Computed values

We ran DFT-r2SCAN on ordered SbSeBr₀.₅Cl₀.₅ in Pm (remark: doubtful: it includes the strain energy of another functional's geometry) and found that its ΔE_mix vs. P3m1 SbSeCl and P3m1 SbSeBr is 0.467 meV per atom.